DFT results

When a native Hf interstitial (Hf_i) in HfEr2S5 (Pnma) is calculated with r2SCAN with HSE06 band edges (remark: further charges may be stable; 4f levels left out), the trap level Et − Ev (4+/3+) is 0.94 eV, the trap depth Ec − Et (4+/3+) is 1.13 eV, the trap level Et − Ev (3+/2+) is 1.17 eV, the trap depth Ec − Et (3+/2+) is 0.90 eV, the trap level Et − Ev (2+/+) is 1.60 eV and the trap depth Ec − Et (2+/+) is 0.48 eV.
We ran HSE on a H interstitial defect (H_i) in AlZn2CuSe4 (I-42m) and found that its trap level Et − Ev (+/−) is 1.30 eV and its trap depth Ec − Et (+/−) is 0.94 eV.
When a H interstitial defect (H_i) in 4M-YSeF is calculated with DD-RSH-CAM, the trap level Et − Ev (+/−) is 2.23 eV and the trap depth Ec − Et (+/−) is 1.48 eV.
When a W–vacancy defect pair (WHf–VHf) in ZrHfO4 (Pc) (ordered alloy structure) is calculated with HSE (remark: the host may rearrange around W_Hf–v_Hf(+1); W_Hf–v_Hf can rearrange into a lower defect; a level of W_Hf–v_Hf may be missing), the trap level Et − Ev (+/2−) is 1.63 eV and the trap depth Ec − Et (+/2−) is 3.95 eV.
When a H interstitial defect (H_i) in BeZn3Te4 (I-42m) is calculated with DD-RSH-CAM, the trap level Et − Ev (+/−) is 1.05 eV and the trap depth Ec − Et (+/−) is 2.10 eV.
We ran r2SCAN with HSE06 band edges on a H interstitial defect (H_i) in WScN3 (P2_1/m) (remark: further charges may be stable) and found that its trap level Et − Ev (+/−) is 2.49 eV and its trap depth Ec − Et (+/−) is 0.09 eV.
We ran HSE on Zn on Al's site next to a vacancy of N in wurtzite AlN (P63mc) and found that its trap level Et − Ev (−/2−) is 5.45 eV and its trap depth Ec − Et (−/2−) is 0.15 eV.
When N at the Se position (NSe) in InScSe2 (R3m) (on the 3a site, fractional coordinates 0, 0, 0.6) is calculated with r2SCAN+rVV10 with HSE06 band edges, the trap level Et − Ev (0/−) is 0.00 eV and the trap depth Ec − Et (0/−) is 0.39 eV.
When N at the Te position (NTe) in α-GeTe (R3m) is calculated with HSE, the trap level Et − Ev (0/−) is 0.00 eV and the trap depth Ec − Et (0/−) is 0.73 eV.
We ran r2SCAN with HSE06 band edges on N on O's site in La3GaO6 (Cmc21) (site 4a at 0 0.45 0.7) and found that its trap level Et − Ev (3+/2+) is 1.29 eV, its trap depth Ec − Et (3+/2+) is 4.19 eV, its trap level Et − Ev (0/−) is 2.35 eV and its trap depth Ec − Et (0/−) is 3.13 eV.
When vanadium at the W position in WCaBa2O6 (I4/m) is calculated with HSE (remark: further charges may be stable), the trap level Et − Ev (+/−) is 1.58 eV, the trap depth Ec − Et (+/−) is 2.75 eV, the trap level Et − Ev (−/2−) is 3.16 eV and the trap depth Ec − Et (−/2−) is 1.16 eV.
When the N vacancy (VN) in Al3GaN4 (Pmn2_1) (on the 4b lattice site at 0.24, 0.66, 0.38) is calculated with HSE, the trap level Et − Ev (0/−) is 4.36 eV and the trap depth Ec − Et (0/−) is 0.60 eV.
We ran r2SCAN+rVV10 with HSE06 band edges on a native Zr interstitial (Zr_i) in Zr2SeS3 (C2/m) (remark: further charges may be stable) and found that its trap level Et − Ev (4+/3+) is 1.07 eV, its trap depth Ec − Et (4+/3+) is 0.27 eV, its trap level Et − Ev (3+/2+) is 1.10 eV, its trap depth Ec − Et (3+/2+) is 0.24 eV, its trap level Et − Ev (2+/+) is 1.29 eV and its trap depth Ec − Et (2+/+) is 0.05 eV.
We ran r2SCAN with HSE06 band edges on a holmium substitutional on copper in copper barium tin sulfide (BaCu2SnS4) (P3121) (remark: further charges may be stable; 4f levels left out) and found that its trap level Et − Ev (2+/0) is 0.92 eV, its trap depth Ec − Et (2+/0) is 0.68 eV, its trap level Et − Ev (0/2−) is 1.51 eV and its trap depth Ec − Et (0/2−) is 0.09 eV.
We ran r2SCAN+rVV10 with HSE06 band edges on a H interstitial defect (H_i) in MgBaTe2 (Pnma) and found that its trap level Et − Ev (+/−) is 0.81 eV and its trap depth Ec − Et (+/−) is 1.14 eV.
We ran HSE on N at the Se position (NSe) in AgYBaSe3 (Cmcm) (4c (0, 0.08, 0.25)) (remark: further charges may be stable) and found that its trap level Et − Ev (2+/−) is 0.04 eV and its trap depth Ec − Et (2+/−) is 2.03 eV.
We ran r2SCAN with HSE06 band edges on Mg at the Cu position (MgCu) in PdCuSbS3 (P2_12_12_1) (remark: further charges may be stable) and found that its trap level Et − Ev (+/0) is 1.33 eV and its trap depth Ec − Et (+/0) is 0.02 eV.
When Mg at the Li position (MgLi) in NbLi7O6 (R3) (on the 3a site, fractional coordinates 0, 0, 0) is calculated with HSE (remark: further charges may be stable; The perfect crystal gains by a distortion that a defect or a carrier set off in another calculation, so it is probably unstable at 0 K, and these numbers are for the undistorted form), the trap level Et − Ev (+/0) is 4.39 eV and the trap depth Ec − Et (+/0) is 0.97 eV.
We ran r2SCAN+rVV10 with HSE06 band edges on C at the P position (CP) in GeP2 (Pbam) (4h site at (0.05, 0.9, 0.5)) and found that its trap level Et − Ev (0/−) is 0.73 eV and its trap depth Ec − Et (0/−) is 0.91 eV.
When the O vacancy (VO) in Al4Y2Sr6O15 (C2) (4c (0.07, 0.61, 0.69)) is calculated with DD-RSH-CAM (remark: further charges may be stable; From another starting structure this defect rearranged the whole cell, so a lower form exists, its energies are upper limits, and its levels may be wrong), the trap level Et − Ev (2+/+) is 4.16 eV, the trap depth Ec − Et (2+/+) is 3.31 eV, the trap level Et − Ev (+/0) is 4.88 eV and the trap depth Ec − Et (+/0) is 2.59 eV.
When N at the O position (NO) in Sr3Ge2B6O16 (P-1) (Wyckoff site 2i, x = 0.29, y = 0.96, z = 0.69) is calculated with r2SCAN with HSE06 band edges, the trap level Et − Ev (+/0) is 1.25 eV, the trap depth Ec − Et (+/0) is 5.36 eV, the trap level Et − Ev (0/−) is 2.47 eV and the trap depth Ec − Et (0/−) is 4.14 eV.
We ran r2SCAN with HSE06 band edges on the Sc vacancy (VSc) in InScY2S6 (R3) (remark: further charges may be stable) and found that its trap level Et − Ev (3+/+) is 0.65 eV, its trap depth Ec − Et (3+/+) is 1.99 eV, its trap level Et − Ev (+/−) is 1.03 eV, its trap depth Ec − Et (+/−) is 1.62 eV, its trap level Et − Ev (−/3−) is 1.34 eV and its trap depth Ec − Et (−/3−) is 1.31 eV.
When Zr at the Sc position (ZrSc) in Sc3YO6 (P2_1/m) (crystallographic site 2e, x/a = 0.68, y/b = 0.25, z/c = 0.01) is calculated with DD-RSH-CAM, the trap level Et − Ev (+/0) is 5.39 eV and the trap depth Ec − Et (+/0) is 0.04 eV.
We ran DD-RSH-CAM on a Sn antisite on the S site (SnS) in SnHfS3 (Pnma) (4c (0.17, 0.25, 0.49)) (remark: further charges may be stable) and found that its trap level Et − Ev (+/0) is 1.19 eV, its trap depth Ec − Et (+/0) is 0.63 eV, its trap level Et − Ev (0/−) is 1.25 eV, its trap depth Ec − Et (0/−) is 0.57 eV, its trap level Et − Ev (−/2−) is 1.44 eV and its trap depth Ec − Et (−/2−) is 0.39 eV.
When La at the Sr position (LaSr) in SrRa2Se3 (P-3m1) is calculated with r2SCAN+rVV10 with HSE06 band edges, the trap level Et − Ev (+/0) is 2.92 eV and the trap depth Ec − Et (+/0) is 0.04 eV.
We ran r²SCAN on an As–Ga defect pair (AsGe–GaGe) in rutile GeO2 (remark: at or just beyond a band edge in HSE06) and found that its trap level Et − Ev (0/2−) is 3.07 eV.
When Mn at the Mo position (MnMo) in Mo3BaO10 (P2_1/c) (crystallographic site 4e, x/a = 0.35, y/b = 0.63, z/c = 0.41) is calculated with HSE, the trap level Et − Ev (+/0) is 1.25 eV, the trap depth Ec − Et (+/0) is 2.51 eV, the trap level Et − Ev (0/−) is 2.23 eV, the trap depth Ec − Et (0/−) is 1.54 eV, the trap level Et − Ev (−/2−) is 2.54 eV and the trap depth Ec − Et (−/2−) is 1.22 eV.
When a Be–vacancy defect pair (BeAl–VAs) in AlAs is calculated with r²SCAN (remark: the host may rearrange around Be_Al–v_As(-2)), the trap level Et − Ev (−/2−) is 1.80 eV.
When a Ca–Zr defect pair (CaGa–ZrGa) in beta-Ga2O3 (C2/m) is calculated with HSE, the trap level Et − Ev (+/0) is 0.49 eV and the trap depth Ec − Et (+/0) is 3.70 eV.
We ran HSE on a Si–O defect pair (Si_C–O_i) in 4H-SiC (remark: the host may rearrange around Si_C–O_i(+4); Si_C–O_i(+4) may not be converged) and found that its trap level Et − Ev (4+/2+) is 0.25 eV and its trap depth Ec − Et (4+/2+) is 2.89 eV.
We ran DD-RSH-CAM on the O vacancy (VO) in AlLa3O6 (Cmc2_1) (on the 8b lattice site at 0.16, 0.01, 0.27) and found that its trap level Et − Ev (2+/+) is 4.45 eV, its trap depth Ec − Et (2+/+) is 2.71 eV, its trap level Et − Ev (+/0) is 5.62 eV, its trap depth Ec − Et (+/0) is 1.54 eV, its trap level Et − Ev (0/−) is 6.45 eV and its trap depth Ec − Et (0/−) is 0.70 eV.
When Ho at the Al position (HoAl) in Al4C2SeS (I-4) is calculated with r2SCAN with HSE06 band edges (remark: 4f levels left out), the trap level Et − Ev (2+/+) is 0.18 eV, the trap depth Ec − Et (2+/+) is 2.11 eV, the trap level Et − Ev (+/0) is 0.84 eV and the trap depth Ec − Et (+/0) is 1.45 eV.